First-principles data

| Formula | Case | Theory | Remark | (+3/+2) charge transition level above the VBM of amorphous InGaZnO4 [eV] | (+3/+1) charge transition level above the VBM of amorphous InGaZnO4 [eV] |
|---|---|---|---|---|---|
| B interstitial near the amorphous SiO2/amorphous InGaZnO4 interface | on the a-SiO2 side, 0.6 Å from interface 2, bonds to O: 3 at charge +3, 3 at charge +1 | HISS | one site in one model; one charge is only metastable; includes a wider rearrangement of the stack; the defect moves or rebonds away from this site; not converged with the cell's size; an unsure charge correction; the same calculation in HSE06 missed its lab check | 5.42 | 3.88 |